First-principles data

La2GeSiO7 (Cm); HSE06; calculated minimum vertical band gap 6.070 eV
elpasolite K2NaAlF6, (111)-plane biaxial strain: -2.25%; r2SCAN; calculated minimum vertical band gap 8.374 eV
H4NF phase I, (0001)-plane biaxial strain: -0.5%; HSE06@PBE; calculated minimum vertical band gap 8.516 eV
FeSi-type OsSi (P213), -2% biaxial strain in the (111) plane; B3LYP; calculated minimum vertical band gap 1.485 eV [lab value: unstrained OsSi (cubic FeSi type, P213): band gap 0.34 eV (300 K)]
wurtzite GaN (P6_3mc), (11-20)-plane biaxial strain: +1.2%; PBEsol; calculated minimum vertical band gap 1.691 eV [lab value: unstrained GaN (2H, P63mc): band gap 3.39 eV (300 K)]
γ-Ca2SiO4, (010)-plane biaxial strain: +2.4%; PBEsol; calculated minimum vertical band gap 4.225 eV
ordered W0.5Mo0.5O2 (P-6m2), (0001)-plane biaxial strain: -2%; PBE+D3(BJ); calculated minimum vertical band gap 1.419 eV
SnSb2Te4 (R-3m), -0.8% biaxial strain in the (0001) plane; LDA (remark: doubtful: the gap is so narrow that the bands may be crossed or inverted); calculated minimum vertical band gap 0.096 eV